Zr3HfS8 (R-3m, No. 166) | r2SCAN+rVV10 | elastic constant (C11): 142 GPa | elastic constant (C12): 28.6 GPa | elastic constant (C13): 9.6 GPa | elastic constant (C33): 32.1 GPa | elastic constant (C44): 4.1 GPa | elastic constant (C14): 1.1 GPa